Simulation summary

compound & symmetry & functional & Θ$_D$ (elastic) [K] \\
\hline
hexagonal PbMgS$_2$ & #186 & rVV10 & 187.2 \\
Ga5As4Sb & Imm2 & PET-OMAD-S (machine-learned potential) & 298.1 \\
orthorhombic Sc$_3$B$_4$ & #71 & DFT-PBEsol & 831.2 \\
Cd2Mg5O7 & R3m & DFT-PBEsol & 404.9 \\
tetragonal ordered BaZn$_{0.5}$Cd$_{0.5}$ & #123 & DFT-HSE06 & 161.7 \\
monoclinic ordered Ba$_{0.2}$Ca$_{0.8}$O & #12 & SevenNet-0 (machine-learned potential) & 477.0 \\
triclinic AgYNa$_2$I$_5$Br & #1 & DFT-PBEsol & 100.2 \\
tetragonal TaScO$_4$ & #119 & DFT-PBEsol & 428.0 \\
orthorhombic Ni$_5$Os & #65 & DFT-PBEsol & 467.7 \\
tetragonal Au$_2$Y & #139 & DFT (LDA) & 227.6 \\
MgTaIr2 & I4/mmm & DFT-PBEsol & 362.5 \\
monoclinic LaRbKSbSe$_4$ & #10 & DFT-PBEsol & 215.2 \\
TiWMoSi6 & Fmm2 & DFT-PBEsol & 673.6 \\
rhombohedral AuNa$_3$C$_4$N$_4$ & #161 & DFT-PBEsol & 176.8 \\
LiNa2BiBr6 & R3 & DFT-PBEsol & 133.0 \\
orthorhombic Hf$_2$TiZrO$_8$ & #71 & DFT-PBEsol & 545.7 \\
monoclinic WNbTiN$_3$ & #8 & DFT-PBEsol & 750.4 \\
tetragonal InLi$_2$AsS$_4$ & #121 & DFT-PBEsol & 264.6 \\
monoclinic PtSnS$_4$ & #10 & DFT-PBEsol & 249.3 \\
orthorhombic Pt$_2$Nb$_3$V$_3$ & #25 & DFT-PBEsol & 385.5 \\
tetragonal HfZnN$_2$ & #141 & DFT-PBEsol & 465.6 \\
Y2InBiO7 & Ama2 & SevenNet-0 (machine-learned potential) & 410.3 \\
tetragonal GaIn$_2$Zr & #139 & DFT-HSE06 & 344.9 \\
rhombohedral RhGdH$_6$ & #166 & DFT-r2SCAN & 442.2 \\